First-principles data

At the BEEF-vdW level, YTi2Co3 (P4/mmm) shows an average DOS within approximately ±0.2 eV of the Fermi level of 0.903 states/eV per atom.
According to rMS-RPBEl, the (11-20) surface of CaLa2P (R-3m, No. 166) (thickness t = 8.0 Å) has an average DOS within approximately ±0.2 eV of the Fermi level of 1.209 states/eV per atom.
According to HSE, the (10-11) surface of Sn4SbP2 (R-3m, No. 166) (thickness t = 10.5 Å) has an average DOS within approximately ±0.2 eV of the Fermi level of 0.336 states/eV per atom.
According to HSE, TaRu (Cmmm) has an average DOS within approximately ±0.2 eV of the Fermi level of 0.644 states/eV per atom and a Fermi velocity averaged over the Fermi surface of 5.329 10⁵ m/s.
According to GGA-PBEsol, a (001)-cut slab of ScTiSi (~7 Å thick, indexed on the ordered crystal's axes, outermost Sc replaced by Zr) (remark: doubtful) has an average DOS within approximately ±0.2 eV of the Fermi level of 1.178 states/eV per atom.
According to HSE, the (001) surface of Pd5AuAl6 (P2/m) (19.5 Å film) has an average DOS within approximately ±0.2 eV of the Fermi level of 0.263 states/eV per atom.
According to HISS+SOC, the (110) surface of TiNbPdZn (P4mm) (7.9 Å film) has an average DOS within approximately ±0.2 eV of the Fermi level of 0.480 states/eV per atom.
According to DFT-LDA, the (001) surface of iridium diboride (IrB2) (Pmmn, No. 59) (thickness t = 8.0 Å) has an average DOS within approximately ±0.2 eV of the Fermi level of 0.398 states/eV per atom.
At the HSE level, the (110) surface of Ti3MoPt (Cmcm, No. 63) (thickness t = 8.5 Å) shows an average DOS within approximately ±0.2 eV of the Fermi level of 0.557 states/eV per atom.
According to HSE, RuCo2Al (Fm-3m, No. 225) has an average DOS within approximately ±0.2 eV of the Fermi level of 0.161 states/eV per atom, a spin polarization near E_F of 64.13 % and a largest atomic spin magnetic moment of 1.812 μB.
According to r2SCAN+rVV10, the (100) surface of Mn4GaAl5 (C2/m) (11.8 Å film) has an average DOS within approximately ±0.2 eV of the Fermi level of 0.523 states/eV per atom, a spin polarization near E_F of -30.09 % and a largest atomic spin magnetic moment of 4.059 μB.
At the GGA-PBEsol level, HfTiAsP (P-3m1) shows an average DOS within approximately ±0.2 eV of the Fermi level of 0.287 states/eV per atom, a polycrystalline shear modulus in the Voigt-Reuss-Hill approximation of 85.66 GPa, a modulus of elasticity (Hill average) of 214.1 GPa, an elastic stiffness c11 of 216.2 GPa, an elastic stiffness c12 of 94.80 GPa and an elastic stiffness c13 of 104.6 GPa.
At the PBEsol+SOC level, NpPt (Cmcm) shows an average DOS within approximately ±0.2 eV of the Fermi level of 2.763 states/eV per atom, a largest atomic spin magnetic moment of 3.213 μB and a largest absolute orbital contribution to an atom's magnetic moment of 3.223 μB.
According to GGA-PBEsol, the (11-20) surface of PtPdNi2 (R-3m) (5.3 Å film) has an average DOS within approximately ±0.2 eV of the Fermi level of 1.900 states/eV per atom, a spin polarization near E_F of -53.38 % and a largest atomic spin magnetic moment of 0.861 μB.
At the DFT-LDA level, YGeS (P4/nmm, No. 129) shows an average DOS within approximately ±0.2 eV of the Fermi level of 0.343 states/eV per atom.
At the HSE level, the (11-20) surface of Ti2PtNiAl2 (P-6m2, No. 187) (thickness t = 6.5 Å) shows an average DOS within approximately ±0.2 eV of the Fermi level of 0.780 states/eV per atom.
According to SOGGA, the (110) surface of ScTiPd2 (P4/mmm, No. 123) (thickness t = 4.5 Å) (remark: doubtful) has an average DOS within approximately ±0.2 eV of the Fermi level of 1.151 states/eV per atom.
At the r²SCAN level, the (110) surface of LaYAgZn (P4mm) (10.2 Å film) shows an average DOS within approximately ±0.2 eV of the Fermi level of 0.914 states/eV per atom.
According to r²SCAN, the (100) surface of FeCo5Zn2 (I4/mmm, No. 139) (thickness t = 3.9 Å) has an average DOS within approximately ±0.2 eV of the Fermi level of 0.753 states/eV per atom, a spin polarization near E_F of -61.37 % and a largest atomic spin magnetic moment of 3.054 μB.
At the GGA-PBEsol level, the (10-10) surface of InAl2C (P63/mmc, No. 194) (thickness t = 10.8 Å) shows an average DOS within approximately ±0.2 eV of the Fermi level of 0.295 states/eV per atom.
According to r2SCAN+D3(BJ)+SOC, the (311) surface of Cu3Au-type MgPt3 (thickness t = 10.6 Å) has an average DOS within approximately ±0.2 eV of the Fermi level of 0.778 states/eV per atom.
According to HSE, the (10-10) surface of Cu5Si (P-62m) (3.8 Å film) has an average DOS within approximately ±0.2 eV of the Fermi level of 0.244 states/eV per atom.
At the HSE level, a (100) film of YbCuSb2 (about 13 Å thick, with Y for the outermost Yb) shows an average DOS within approximately ±0.2 eV of the Fermi level of 0.309 states/eV per atom.
According to HSE, the (010) surface of Pt4Pd3 (Immm, No. 71) (thickness t = 5.9 Å) has an average DOS within approximately ±0.2 eV of the Fermi level of 1.187 states/eV per atom.
At the GGA-PBEsol level, a (100)-cut slab of platinum monosilicide (PtSi) (thickness: approx. 8 Å) shows an average DOS within approximately ±0.2 eV of the Fermi level of 0.356 states/eV per atom.
According to MS-B86bl, HfZrTi2N4 (P4mm, No. 99) has an average DOS within approximately ±0.2 eV of the Fermi level of 0.387 states/eV per atom.
According to optPBE-vdW, the (110) surface of brannerite UTi2O6 (thickness t = 13.7 Å) (remark: doubtful) has an average DOS within approximately ±0.2 eV of the Fermi level of 0.569 states/eV per atom and a spin polarization near E_F of 92.21 %.
According to DFT-LDA, the (001) surface of RuRh2 (I4/mmm, No. 139) (thickness t = 17.0 Å) has an average DOS within approximately ±0.2 eV of the Fermi level of 1.115 states/eV per atom.
According to SCAN+rVV10, Rh6Al2B (Fm-3m, No. 225) has an average DOS within approximately ±0.2 eV of the Fermi level of 0.655 states/eV per atom.
At the r²SCAN level, the (110) surface of Ni2CuSb (Fm-3m, No. 225) (thickness t = 10.4 Å) shows an average DOS within approximately ±0.2 eV of the Fermi level of 0.584 states/eV per atom.
According to DFT-LDA, the (100) surface of MoPd2 (Cmcm, No. 63) (thickness t = 12.3 Å) has an average DOS within approximately ±0.2 eV of the Fermi level of 1.061 states/eV per atom.
According to r²SCAN, the (010) surface of VWAsP (Pmn21, No. 31) (thickness t = 11.4 Å) has an average DOS within approximately ±0.2 eV of the Fermi level of 0.520 states/eV per atom.